Relaxed structures from a DFT study of an adatom of Ni on free-standing monolayer GaTe

They can include metastable forms and reference structures, such as a clean host or a free molecule. Learned potentials proposed many of the starting structures, and made any amorphous part.

A slab (Ga72NiTe72, net moment 2 μB), relaxed in HSE06:
145
Lattice="24.5458 0 0 -12.2729 21.2573 0 0 0 21" pbc="T T F"
Te -10.055 19.977 7.65
Te 0.009 2.452 7.785
Te 10.146 20.02 7.772
Te 4.085 2.388 7.937
Te 8.198 2.365 7.918
Te 12.298 2.358 7.95
Te 6.149 5.91 7.913
Te 10.244 5.901 7.93
Te -0.002 9.439 7.947
Te 8.187 9.444 7.923
Te 12.285 9.434 7.929
Te 16.38 9.428 7.949
Te 4.089 9.451 7.92
Te -6.127 12.973 7.93
Te -2.042 12.982 7.941
Te 2.045 12.99 7.94
Te 6.131 12.988 7.918
Te 10.229 12.976 7.909
Te 14.325 12.974 7.915
Te -8.168 16.502 7.902
Te -4.078 16.526 7.915
Te 0.008 16.535 7.941
Te 4.095 16.538 7.944
Te 12.249 16.524 7.929
Te -6.104 20.08 7.904
Te -2.027 20.077 7.931
Te 16.396 2.359 7.974
Te -2.038 5.857 8.04
Te 2.046 5.899 7.987
Te 14.339 5.893 7.954
Te 18.429 5.879 7.975
Te -4.08 9.43 7.953
Te 8.184 16.532 7.977
Te 2.065 20.076 7.952
Te 6.178 20.093 8.033
Te 20.502 2.338 8.08
Ga -12.171 21.187 8.672
Ga -10.217 17.722 9.103
Ga -6.13 17.71 9.149
Ga -8.184 21.245 9.107
Ga 8.2 0.005 9.174
Ga 16.367 0.003 9.231
Ga 2.015 3.515 9.209
Ga 10.241 3.541 9.184
Ga 14.34 3.536 9.213
Ga 6.157 3.553 9.17
Ga 0.005 7.096 9.23
Ga 4.115 7.096 9.181
Ga 8.193 7.082 9.174
Ga 12.287 7.078 9.19
Ga 16.381 7.07 9.213
Ga 20.455 7.081 9.234
Ga -6.125 10.619 9.198
Ga -2.042 10.624 9.203
Ga 2.048 10.625 9.189
Ga 6.138 10.627 9.171
Ga 10.236 10.62 9.173
Ga 14.327 10.617 9.182
Ga 8.184 14.144 9.177
Ga 12.275 14.149 9.165
Ga -4.09 14.17 9.182
Ga 0 14.171 9.191
Ga 4.095 14.171 9.187
Ga 16.369 14.153 9.172
Ga -2.044 17.714 9.182
Ga 2.051 17.714 9.202
Ga 6.13 17.705 9.223
Ga 10.234 17.751 9.195
Ga 0.013 21.252 9.198
Ga -1.959 3.48 9.301
Ga 18.424 3.535 9.261
Ga 8.276 21.215 9.291
Ga 24.201 0.202 11.075
Ga 4.018 0.026 11.569
Ga 8.159 0.006 11.625
Ga 10.236 3.541 11.637
Ga 6.158 3.558 11.62
Ga 4.12 7.114 11.628
Ga 8.193 7.083 11.627
Ga 12.283 7.08 11.642
Ga 2.048 10.632 11.643
Ga 6.138 10.628 11.624
Ga 10.235 10.621 11.626
Ga 14.324 10.622 11.635
Ga 8.173 14.134 11.624
Ga 12.271 14.144 11.615
Ga -4.102 14.183 11.635
Ga -0.007 14.176 11.643
Ga 4.09 14.169 11.641
Ga 16.347 14.188 11.623
Ga -6.155 17.725 11.599
Ga -2.061 17.718 11.635
Ga 14.258 17.764 11.565
Ga 2.029 3.545 11.686
Ga 14.335 3.537 11.667
Ga 18.429 3.533 11.71
Ga -4.101 7.108 11.681
Ga 0.006 7.11 11.678
Ga 16.377 7.075 11.667
Ga -6.138 10.644 11.651
Ga -2.047 10.637 11.657
Ga 2.039 17.712 11.656
Ga 6.12 17.698 11.671
Ga 10.222 17.726 11.672
Ga -0.013 21.252 11.651
Ga 4.069 21.255 11.679
Ga -1.948 3.518 11.782
Ga 8.252 21.189 11.772
Te 12.283 16.516 12.847
Te -8.231 16.58 12.827
Te -10.336 20.138 12.792
Te -6.201 20.094 12.829
Te 20.495 2.338 12.945
Te 4.112 2.36 12.852
Te 8.185 2.364 12.884
Te 12.273 2.359 12.899
Te 16.367 2.355 12.944
Te -2.053 5.948 12.924
Te 2.089 5.94 12.878
Te 6.15 5.91 12.885
Te 10.233 5.903 12.887
Te 14.32 5.904 12.91
Te 18.416 5.906 12.945
Te 8.186 9.446 12.874
Te 12.277 9.445 12.886
Te 16.367 9.45 12.899
Te -4.098 9.476 12.92
Te 0.006 9.473 12.919
Te 4.103 9.462 12.892
Te -6.154 13.016 12.888
Te -2.057 13.006 12.895
Te 2.042 12.994 12.891
Te 6.132 12.976 12.89
Te 10.23 12.978 12.882
Te 14.317 12.988 12.881
Te -0.018 16.537 12.894
Te 4.075 16.518 12.915
Te 8.177 16.483 12.87
Te -4.119 16.55 12.877
Te -2.076 20.078 12.889
Te 2.019 20.068 12.918
Te 6.1 20.061 12.918
Ni 24.279 0.165 13.35
Te 0.085 2.685 13.311
Te 10.005 19.848 13.286

A slab (Ga72NiTe72), relaxed in HSE06:
145
Lattice="24.5458 0 0 -12.2729 21.2573 0 0 0 21" pbc="T T F"
Te 0 2.441 7.724
Te -10.159 20.038 7.723
Te 10.159 20.038 7.723
Te 4.088 2.36 7.831
Te 8.181 2.364 7.81
Te 12.273 2.363 7.809
Te 16.365 2.364 7.81
Te 20.458 2.361 7.83
Te -2.048 5.901 7.831
Te 2.048 5.901 7.831
Te 6.137 5.903 7.81
Te 10.228 5.906 7.808
Te 14.318 5.905 7.808
Te 18.409 5.903 7.811
Te -4.091 9.449 7.805
Te 0 9.447 7.807
Te 4.091 9.449 7.805
Te 8.182 9.448 7.809
Te 12.273 9.447 7.808
Te 16.363 9.448 7.809
Te -6.136 12.991 7.804
Te -2.046 12.991 7.808
Te 2.046 12.991 7.808
Te 6.136 12.991 7.804
Te 10.23 12.991 7.81
Te 14.316 12.991 7.811
Te -8.187 16.534 7.833
Te -4.091 16.534 7.807
Te 0 16.535 7.809
Te 4.091 16.534 7.806
Te 8.187 16.534 7.832
Te 12.273 16.536 7.828
Te -6.138 20.081 7.831
Te -2.045 20.076 7.805
Te 2.045 20.076 7.805
Te 6.138 20.081 7.83
Ga 0 0.001 8.716
Ga 4.087 0.001 9.089
Ga 8.192 0.005 9.066
Ga 12.273 -0.001 9.059
Ga 16.354 0.005 9.066
Ga 20.459 0.001 9.089
Ga -2.044 3.539 9.089
Ga 2.044 3.539 9.089
Ga 6.141 3.546 9.071
Ga 10.228 3.545 9.061
Ga 14.318 3.545 9.061
Ga 18.405 3.546 9.071
Ga 0 7.092 9.071
Ga 4.099 7.093 9.066
Ga 8.183 7.086 9.061
Ga 12.273 7.086 9.061
Ga 16.362 7.085 9.061
Ga 20.447 7.093 9.066
Ga -6.136 10.63 9.059
Ga -2.046 10.628 9.06
Ga 2.046 10.628 9.06
Ga 6.136 10.63 9.059
Ga 10.228 10.628 9.061
Ga 14.317 10.628 9.061
Ga -4.092 14.172 9.06
Ga 0 14.172 9.059
Ga 4.092 14.172 9.06
Ga 8.181 14.162 9.065
Ga 12.273 14.167 9.072
Ga 16.365 14.162 9.065
Ga -10.232 17.72 9.088
Ga -6.13 17.712 9.07
Ga -2.046 17.715 9.06
Ga 2.046 17.715 9.06
Ga 6.131 17.712 9.07
Ga 10.233 17.719 9.088
Ga -12.272 21.254 11.136
Ga 8.194 0.002 11.516
Ga 12.273 -0.001 11.512
Ga 16.352 0.002 11.516
Ga 6.139 3.545 11.523
Ga 10.228 3.545 11.514
Ga 14.318 3.545 11.514
Ga 18.407 3.545 11.524
Ga -4.097 7.097 11.516
Ga 0 7.093 11.521
Ga 4.097 7.097 11.516
Ga 8.183 7.086 11.514
Ga 12.273 7.086 11.513
Ga 16.363 7.086 11.514
Ga -6.135 10.63 11.511
Ga -2.046 10.629 11.513
Ga 2.045 10.629 11.513
Ga 6.135 10.631 11.511
Ga 10.228 10.628 11.514
Ga 14.318 10.628 11.514
Ga -8.177 14.162 11.516
Ga -4.091 14.172 11.513
Ga 0 14.172 11.511
Ga 4.091 14.172 11.513
Ga 8.177 14.162 11.515
Ga 12.273 14.168 11.524
Ga -6.13 17.711 11.52
Ga -2.046 17.715 11.513
Ga 2.045 17.715 11.513
Ga 6.13 17.711 11.52
Ga -2.03 3.53 11.552
Ga 2.031 3.53 11.553
Ga -10.234 17.735 11.552
Ga 10.234 17.735 11.551
Ga -8.201 21.252 11.553
Ga 8.201 21.253 11.552
Te 4.095 2.365 12.78
Te 8.186 2.363 12.77
Te 12.273 2.361 12.763
Te 16.359 2.363 12.77
Te 20.451 2.365 12.78
Te -2.055 5.919 12.76
Te 2.055 5.919 12.761
Te 6.139 5.909 12.77
Te 10.229 5.906 12.766
Te 14.317 5.906 12.766
Te 18.407 5.909 12.77
Te 8.181 9.448 12.763
Te 12.273 9.447 12.766
Te 16.365 9.448 12.763
Te -4.093 9.455 12.768
Te 0 9.454 12.769
Te 4.093 9.455 12.768
Te -6.132 12.986 12.768
Te -2.044 12.991 12.763
Te 2.045 12.991 12.763
Te 6.132 12.987 12.768
Te 10.225 12.987 12.77
Te 14.321 12.987 12.77
Te -8.176 16.52 12.758
Te -4.085 16.53 12.77
Te 0 16.533 12.763
Te 4.085 16.531 12.77
Te 8.176 16.52 12.758
Te 12.273 16.529 12.781
Te -6.12 20.078 12.76
Te -2.039 20.075 12.768
Te 2.039 20.075 12.768
Te 6.121 20.078 12.759
Te 0 2.447 12.882
Te -10.156 20.036 12.883
Te 10.157 20.036 12.88
Ni 0.001 0.004 13.277

A slab (Ga72NiTe72, charge -1, net moment 1 μB), relaxed in HSE06:
145
Lattice="24.5458 0 0 -12.2729 21.2573 0 0 0 21" pbc="T T F"
Te 20.455 2.347 8.005
Te 4.103 2.366 8.037
Te 8.183 2.357 8.01
Te 12.273 2.361 7.992
Te 16.362 2.36 7.99
Te -2.045 5.91 7.992
Te 2.043 5.919 7.976
Te 6.133 5.908 8.01
Te 10.224 5.903 7.997
Te 14.317 5.904 7.991
Te 18.411 5.9 7.991
Te -4.094 9.449 7.986
Te -0.005 9.446 7.999
Te 4.09 9.444 7.997
Te 8.182 9.449 7.993
Te 12.272 9.448 7.992
Te 16.361 9.448 7.989
Te -6.139 12.99 7.987
Te -2.048 12.989 7.985
Te 2.041 12.988 7.99
Te 6.127 12.982 7.983
Te 10.226 12.992 7.993
Te 14.315 12.997 7.995
Te -8.181 16.537 8
Te -4.096 16.53 8.001
Te -0.005 16.53 7.99
Te 4.083 16.529 7.994
Te 8.165 16.514 8.001
Te 12.261 16.544 8.013
Te 10.14 20.027 7.958
Te -6.123 20.064 7.976
Te -2.048 20.077 7.997
Te 2.033 20.071 7.981
Te 6.109 20.071 7.998
Te -0.003 2.318 8.056
Te -10.275 20.104 8.075
Ga -2.032 3.539 9.247
Ga 10.229 3.538 9.249
Ga 14.321 3.54 9.241
Ga 18.417 3.533 9.244
Ga -4.085 7.085 9.24
Ga 0.011 7.074 9.246
Ga 4.067 7.079 9.249
Ga 8.179 7.089 9.249
Ga 12.272 7.086 9.242
Ga 16.368 7.083 9.238
Ga -6.136 10.63 9.237
Ga -2.05 10.629 9.239
Ga 2.042 10.625 9.242
Ga 6.132 10.628 9.241
Ga 10.226 10.634 9.242
Ga 14.318 10.635 9.24
Ga -8.18 14.179 9.244
Ga -4.092 14.167 9.24
Ga -0.005 14.168 9.239
Ga 4.087 14.166 9.241
Ga 8.168 14.157 9.245
Ga 12.269 14.184 9.249
Ga -2.05 17.713 9.243
Ga 2.039 17.713 9.241
Ga -4.107 21.239 9.249
Ga -0.002 21.254 9.241
Ga 4.07 21.254 9.243
Ga 4.085 0.005 9.297
Ga 2.045 3.529 9.294
Ga 6.143 3.547 9.267
Ga -10.226 17.735 9.258
Ga -6.14 17.73 9.25
Ga 6.128 17.71 9.252
Ga 10.198 17.702 9.277
Ga 8.154 21.239 9.272
Ga 12.027 21.146 9.468
Ga 1.687 0.955 10.814
Ga -2.029 3.545 11.697
Ga 10.235 3.54 11.7
Ga 14.327 3.54 11.693
Ga 18.425 3.53 11.696
Ga 6.151 3.552 11.718
Ga -4.087 7.09 11.692
Ga -0.004 7.09 11.704
Ga 4.082 7.1 11.705
Ga 8.183 7.094 11.7
Ga 12.274 7.087 11.694
Ga 16.369 7.083 11.691
Ga -6.136 10.629 11.689
Ga -2.053 10.633 11.69
Ga 2.043 10.631 11.694
Ga 6.136 10.635 11.692
Ga 10.229 10.637 11.694
Ga 14.318 10.635 11.692
Ga -8.175 14.172 11.696
Ga -4.089 14.161 11.691
Ga -0.004 14.169 11.691
Ga 4.088 14.169 11.694
Ga 8.167 14.164 11.695
Ga 12.27 14.191 11.701
Ga -10.216 17.728 11.708
Ga -6.132 17.708 11.708
Ga -2.044 17.71 11.695
Ga 2.042 17.713 11.694
Ga 6.134 17.714 11.706
Ga 10.206 17.752 11.735
Ga -4.078 21.242 11.705
Ga 4.078 21.249 11.693
Ga 8.207 21.22 11.729
Ga 0.008 21.254 11.691
Ga 2.056 3.634 11.761
Ga -8.084 21.221 11.766
Ni 12.137 21.162 11.955
Te -0.011 2.384 12.936
Te 12.283 2.36 12.945
Te 16.365 2.359 12.942
Te 20.461 2.355 12.942
Te -2.056 5.922 12.949
Te 10.23 5.907 12.947
Te 14.32 5.905 12.941
Te 18.411 5.903 12.939
Te 12.274 9.449 12.942
Te 16.363 9.447 12.938
Te -4.097 9.453 12.943
Te -0.009 9.462 12.942
Te 4.096 9.465 12.947
Te 8.185 9.457 12.946
Te -6.133 12.981 12.945
Te -2.045 12.989 12.946
Te 2.041 12.992 12.943
Te 10.224 12.993 12.944
Te 14.318 12.992 12.943
Te -4.08 16.516 12.944
Te 0 16.528 12.943
Te 4.08 16.527 12.944
Te 8.161 16.502 12.948
Te 12.269 16.542 12.949
Te -2.024 20.072 12.947
Te 2.036 20.072 12.95
Te 6.1 20.076 12.946
Te 4.124 2.381 12.98
Te 8.201 2.355 12.954
Te 6.141 5.924 12.955
Te 2.049 5.994 13.02
Te 6.127 12.983 12.951
Te -8.169 16.514 12.955
Te -6.048 20.033 13.025
Te 10.133 20.023 13.042
Te -10.196 20.056 12.952

A slab (Ga72NiTe72, charge -1, net moment 1 μB), relaxed in HSE06:
145
Lattice="24.5458 0 0 -12.2729 21.2573 0 0 0 21" pbc="T T F"
Te 0 2.541 7.742
Te -10.071 19.986 7.741
Te 10.072 19.986 7.741
Te 8.178 2.365 7.996
Te 12.273 2.362 8.007
Te 16.368 2.365 7.996
Te -2.049 5.89 8.041
Te 2.049 5.89 8.04
Te 6.137 5.9 7.995
Te 10.226 5.904 8.003
Te 14.32 5.904 8.003
Te 18.409 5.9 7.996
Te -4.091 9.449 7.994
Te 0 9.445 7.998
Te 4.092 9.449 7.993
Te 8.182 9.448 8.006
Te 12.273 9.449 8.003
Te 16.364 9.448 8.006
Te -6.135 12.989 7.994
Te -2.047 12.99 8.001
Te 2.047 12.99 8.001
Te 6.135 12.989 7.994
Te 10.232 12.993 7.995
Te 14.314 12.993 7.996
Te -8.195 16.537 8.04
Te -4.093 16.535 7.999
Te 0 16.536 8.001
Te 4.093 16.535 7.998
Te 8.196 16.538 8.04
Te -6.147 20.087 8.04
Te -2.043 20.076 7.995
Te 2.044 20.076 7.994
Te 6.147 20.087 8.04
Te 4.072 2.351 8.059
Te 20.474 2.351 8.059
Te 12.273 16.555 8.058
Ga 0 -0.001 8.627
Ga -6.131 10.632 9.249
Ga -2.046 10.624 9.249
Ga 2.046 10.624 9.249
Ga 6.131 10.632 9.249
Ga -4.095 14.173 9.25
Ga 0 14.172 9.248
Ga 4.095 14.173 9.25
Ga 0 21.251 9.25
Ga 8.188 0.004 9.257
Ga 16.358 0.004 9.257
Ga -1.98 3.504 9.28
Ga 1.981 3.504 9.279
Ga 6.135 3.542 9.262
Ga 10.22 3.54 9.252
Ga 14.326 3.54 9.252
Ga 18.411 3.542 9.263
Ga 0 7.088 9.265
Ga 4.097 7.089 9.256
Ga 8.176 7.081 9.252
Ga 12.273 7.086 9.251
Ga 16.371 7.081 9.252
Ga 20.449 7.089 9.256
Ga 10.229 10.637 9.252
Ga 14.318 10.637 9.252
Ga 8.183 14.165 9.256
Ga 12.273 14.174 9.262
Ga 16.364 14.165 9.257
Ga -6.135 17.713 9.265
Ga -2.049 17.717 9.25
Ga 2.049 17.717 9.25
Ga 6.135 17.713 9.265
Ga -10.228 17.789 9.278
Ga 10.228 17.79 9.278
Ga -8.247 21.22 9.278
Ga 8.248 21.22 9.279
Ga -0.001 0.003 11.089
Ga 8.187 0.001 11.707
Ga 16.359 0.001 11.707
Ga 6.127 3.537 11.711
Ga 10.219 3.54 11.706
Ga 14.327 3.54 11.706
Ga 18.42 3.537 11.712
Ga -4.094 7.09 11.706
Ga 0 7.089 11.714
Ga 4.094 7.09 11.706
Ga 8.175 7.08 11.705
Ga 12.273 7.086 11.704
Ga 16.371 7.08 11.705
Ga -6.13 10.632 11.702
Ga -2.045 10.626 11.703
Ga 2.046 10.626 11.703
Ga 6.13 10.632 11.702
Ga 10.229 10.638 11.705
Ga 14.317 10.638 11.705
Ga -8.18 14.167 11.706
Ga -4.094 14.173 11.704
Ga 0 14.172 11.701
Ga 4.094 14.173 11.703
Ga 8.18 14.167 11.706
Ga 12.273 14.183 11.711
Ga -6.134 17.713 11.715
Ga -2.048 17.716 11.704
Ga 2.048 17.716 11.704
Ga 6.134 17.713 11.714
Ga 0 21.25 11.703
Ga -1.944 3.488 11.763
Ga 1.945 3.488 11.763
Ga -10.225 17.828 11.761
Ga 10.225 17.829 11.762
Ga -8.279 21.198 11.762
Ga 8.28 21.198 11.762
Te 4.074 2.352 12.926
Te 12.273 2.36 12.947
Te 20.472 2.352 12.926
Te -2.055 5.911 12.936
Te 2.056 5.911 12.936
Te 8.18 9.449 12.946
Te 16.366 9.449 12.946
Te -2.046 12.99 12.949
Te 2.046 12.99 12.949
Te -8.183 16.523 12.936
Te 0 16.534 12.949
Te 8.183 16.523 12.936
Te 12.273 16.554 12.926
Te -6.127 20.082 12.936
Te 6.127 20.082 12.936
Te 8.181 2.364 12.965
Te 16.365 2.364 12.965
Te 6.137 5.903 12.964
Te 10.227 5.905 12.953
Te 14.319 5.905 12.953
Te 18.409 5.903 12.964
Te 12.273 9.448 12.953
Te -4.093 9.455 12.958
Te 0 9.456 12.96
Te 4.093 9.454 12.958
Te -6.132 12.986 12.959
Te 6.132 12.986 12.958
Te 10.229 12.991 12.964
Te 14.316 12.991 12.964
Te -4.084 16.529 12.96
Te 4.084 16.529 12.96
Te -2.039 20.075 12.959
Te 2.039 20.075 12.959
Ni -0.001 0.002 13.259
Te 0 2.507 13.258
Te -10.105 20.006 13.252
Te 10.104 20.005 13.255

A slab (Ga72NiTe72, charge -1, net moment 1 μB), relaxed in HSE06:
145
Lattice="24.5458 0 0 -12.2729 21.2573 0 0 0 21" pbc="T T F"
Te 10.116 20.016 7.929
Te -0.01 2.34 8.023
Te 20.45 2.344 8.02
Te 8.184 2.356 8.028
Te 12.271 2.361 8.013
Te 16.357 2.359 8.008
Te -2.051 5.909 8.014
Te 2.041 5.914 7.995
Te 6.132 5.91 8.027
Te 10.222 5.904 8.019
Te 14.314 5.906 8.014
Te 18.407 5.901 8.012
Te -4.1 9.449 8.013
Te -0.009 9.443 8.021
Te 4.087 9.443 8.02
Te 16.358 9.45 8.017
Te 8.18 9.451 8.017
Te 12.269 9.451 8.018
Te -6.146 12.993 8.018
Te -2.053 12.986 8.011
Te 2.035 12.984 8.014
Te 6.122 12.98 8.006
Te 10.224 12.994 8.018
Te 14.311 13 8.023
Te -8.191 16.543 8.035
Te -4.1 16.526 8.026
Te -0.011 16.527 8.014
Te 4.076 16.524 8.014
Te 8.161 16.512 8.022
Te 12.26 16.55 8.045
Te -6.118 20.058 7.991
Te -2.049 20.074 8.018
Te 2.026 20.069 8.001
Te 6.097 20.068 8.014
Te 4.105 2.363 8.05
Te -10.278 20.109 8.087
Ga 4.092 -0.001 9.308
Ga -2.031 3.534 9.26
Ga 2.038 3.516 9.304
Ga 6.142 3.547 9.281
Ga 10.227 3.539 9.268
Ga 14.319 3.54 9.261
Ga 18.413 3.531 9.261
Ga -4.09 7.083 9.264
Ga 0.009 7.07 9.265
Ga 4.064 7.075 9.268
Ga 8.176 7.09 9.269
Ga 12.269 7.087 9.265
Ga 16.365 7.083 9.263
Ga -6.14 10.631 9.266
Ga -2.053 10.626 9.264
Ga 2.038 10.621 9.265
Ga 6.128 10.626 9.265
Ga 10.223 10.636 9.267
Ga 14.314 10.638 9.268
Ga -8.187 14.184 9.274
Ga -4.096 14.165 9.268
Ga -0.01 14.165 9.264
Ga 4.082 14.164 9.264
Ga 8.164 14.156 9.268
Ga 12.264 14.188 9.277
Ga -6.142 17.729 9.274
Ga -2.054 17.711 9.266
Ga 2.034 17.711 9.262
Ga 6.121 17.708 9.269
Ga 10.191 17.716 9.292
Ga -10.234 17.752 9.294
Ga -4.108 21.239 9.267
Ga 8.153 21.23 9.277
Ga -0.005 21.253 9.262
Ga 4.063 21.252 9.261
Ga 11.979 21.194 9.427
Ga 1.684 0.914 10.781
Ga -2.01 3.515 11.712
Ga 10.233 3.54 11.72
Ga 14.325 3.539 11.714
Ga 18.425 3.525 11.712
Ga 6.151 3.553 11.731
Ga -4.087 7.079 11.715
Ga -0.004 7.081 11.722
Ga 4.077 7.09 11.724
Ga 8.18 7.094 11.721
Ga 12.272 7.087 11.718
Ga 16.368 7.081 11.715
Ga -6.138 10.627 11.718
Ga -2.055 10.627 11.715
Ga 2.038 10.624 11.717
Ga 6.131 10.631 11.716
Ga 10.226 10.639 11.719
Ga 14.316 10.637 11.72
Ga -8.182 14.178 11.726
Ga -4.093 14.16 11.719
Ga -0.008 14.165 11.716
Ga 4.083 14.166 11.717
Ga 8.163 14.163 11.718
Ga 12.266 14.196 11.728
Ga -6.135 17.711 11.732
Ga -2.048 17.709 11.718
Ga 2.037 17.711 11.715
Ga 6.126 17.712 11.722
Ga -10.225 17.755 11.747
Ga -4.081 21.242 11.723
Ga 4.073 21.248 11.711
Ga 8.213 21.204 11.735
Ga 0.005 21.253 11.712
Ga 2.041 3.605 11.772
Ga 10.194 17.763 11.752
Ga -8.089 21.227 11.781
Ni 12.132 21.114 11.907
Te 20.462 2.343 12.946
Te -0.004 2.331 12.956
Te 4.124 2.383 12.988
Te 8.198 2.356 12.972
Te 12.281 2.359 12.966
Te 16.364 2.356 12.96
Te -2.052 5.898 12.961
Te 6.139 5.922 12.974
Te 10.228 5.906 12.968
Te 14.318 5.903 12.964
Te 18.409 5.896 12.961
Te 2.043 5.972 13.031
Te -4.097 9.444 12.967
Te 12.27 9.449 12.967
Te 16.36 9.445 12.965
Te -0.012 9.451 12.965
Te 4.091 9.456 12.968
Te 8.181 9.456 12.969
Te -6.139 12.983 12.972
Te -2.049 12.984 12.972
Te 2.036 12.986 12.967
Te 6.122 12.982 12.974
Te 10.22 12.996 12.97
Te 14.313 12.995 12.972
Te -8.178 16.527 12.981
Te -4.085 16.517 12.969
Te -0.005 16.526 12.966
Te 4.075 16.525 12.965
Te 8.156 16.506 12.965
Te 12.258 16.551 12.97
Te -6.054 20.038 13.044
Te -10.2 20.088 13.004
Te -2.028 20.072 12.968
Te 2.034 20.07 12.971
Te 6.099 20.075 12.957
Te 10.137 20.032 13.071

A slab (Ga72NiTe72, charge -2), relaxed in HSE06:
145
Lattice="24.5458 0 0 -12.2729 21.2573 0 0 0 21" pbc="T T F"
Te 10.095 20.001 7.925
Te 2.037 5.919 8.023
Te -2.054 12.987 8.049
Te 6.118 12.977 8.046
Te 8.15 16.499 8.05
Te -6.13 20.064 8.023
Te 2.022 20.069 8.046
Te 6.09 20.069 8.05
Te -0.001 2.293 8.096
Te 20.462 2.345 8.056
Te 4.095 2.365 8.091
Te 8.176 2.353 8.075
Te 12.268 2.358 8.059
Te 16.359 2.356 8.052
Te -2.048 5.897 8.06
Te 6.125 5.906 8.075
Te 10.217 5.9 8.063
Te 14.313 5.902 8.057
Te 18.411 5.897 8.054
Te -4.098 9.445 8.051
Te -0.012 9.443 8.062
Te 4.085 9.442 8.061
Te 8.175 9.448 8.058
Te 12.266 9.446 8.057
Te 16.358 9.445 8.056
Te -6.143 12.987 8.051
Te 2.033 12.984 8.054
Te 10.218 12.992 8.052
Te 14.311 12.997 8.054
Te -8.19 16.536 8.059
Te -4.103 16.527 8.062
Te -0.013 16.528 8.054
Te 4.071 16.524 8.052
Te 12.26 16.55 8.056
Te -10.287 20.107 8.093
Te -2.055 20.077 8.062
Ga -1.992 3.505 9.309
Ga 6.123 3.537 9.326
Ga 10.218 3.531 9.311
Ga 14.32 3.534 9.302
Ga 18.43 3.522 9.297
Ga -4.077 7.075 9.302
Ga 0.015 7.059 9.3
Ga 4.043 7.067 9.305
Ga 8.166 7.085 9.311
Ga 12.266 7.083 9.304
Ga 16.37 7.078 9.3
Ga -6.136 10.63 9.3
Ga -2.052 10.625 9.301
Ga 2.034 10.618 9.302
Ga 6.121 10.625 9.305
Ga 10.219 10.637 9.302
Ga 14.314 10.64 9.3
Ga -8.185 14.19 9.302
Ga -4.098 14.169 9.301
Ga -0.012 14.166 9.301
Ga 4.079 14.164 9.301
Ga 8.159 14.157 9.304
Ga 12.263 14.202 9.298
Ga -6.154 17.742 9.299
Ga -2.061 17.712 9.302
Ga 2.032 17.711 9.301
Ga 6.123 17.709 9.302
Ga 10.188 17.718 9.306
Ga -10.234 17.779 9.308
Ga -4.133 21.227 9.305
Ga -0.012 21.248 9.305
Ga 4.065 21.247 9.304
Ga 8.164 21.223 9.305
Ga 4.021 0.007 9.359
Ga 2.018 3.482 9.361
Ga 11.848 21.008 9.697
Ga 1.613 0.933 10.765
Ga 18.441 3.516 11.749
Ga 12.264 14.214 11.749
Ga -1.978 3.494 11.762
Ga 6.128 3.54 11.777
Ga 10.224 3.533 11.762
Ga 14.327 3.533 11.754
Ga 2.013 3.581 11.827
Ga -4.077 7.077 11.754
Ga -0.005 7.073 11.759
Ga 4.061 7.083 11.761
Ga 8.17 7.09 11.762
Ga 12.268 7.084 11.756
Ga 16.372 7.077 11.752
Ga -6.136 10.63 11.752
Ga -2.056 10.628 11.753
Ga 2.035 10.624 11.755
Ga 6.127 10.635 11.756
Ga 10.222 10.644 11.754
Ga 14.314 10.642 11.752
Ga -8.184 14.189 11.754
Ga -4.098 14.164 11.753
Ga -0.011 14.167 11.754
Ga 4.083 14.169 11.755
Ga 8.165 14.179 11.755
Ga -6.151 17.718 11.758
Ga -2.056 17.71 11.755
Ga 2.038 17.711 11.755
Ga 6.136 17.715 11.756
Ga -10.237 17.799 11.762
Ga 10.215 17.816 11.768
Ga -8.167 21.214 11.826
Ga -4.109 21.235 11.761
Ga -0.001 21.248 11.756
Ga 4.088 21.241 11.754
Ga 8.262 21.197 11.767
Ni 12.196 21.213 11.964
Te -0.011 2.305 13.025
Te 20.469 2.337 12.982
Te 4.112 2.376 13.039
Te 8.191 2.351 13.011
Te 12.279 2.357 13.005
Te 16.369 2.355 12.996
Te -2.052 5.902 13.001
Te 6.13 5.921 13.011
Te 10.223 5.904 13.006
Te 14.317 5.902 12.999
Te 18.412 5.893 12.995
Te -4.1 9.447 13.004
Te 16.358 9.446 12.996
Te -0.014 9.453 12.999
Te 4.088 9.457 13.004
Te 8.18 9.457 13.005
Te 12.269 9.45 12.999
Te -6.143 12.985 13.004
Te -2.053 12.987 13.006
Te 2.035 12.989 13.002
Te 6.124 12.987 13.009
Te 10.223 13.001 12.996
Te 14.308 13 12.995
Te -8.189 16.53 13.001
Te -4.094 16.52 12.998
Te -0.008 16.527 13.002
Te 4.078 16.528 12.999
Te 8.171 16.523 12.989
Te 12.257 16.559 12.983
Te -10.283 20.096 13.024
Te -2.041 20.071 13.004
Te 2.035 20.069 13.01
Te 6.121 20.074 12.988
Te 2.038 5.971 13.075
Te -6.086 20.039 13.073
Te 10.239 20.084 13.051
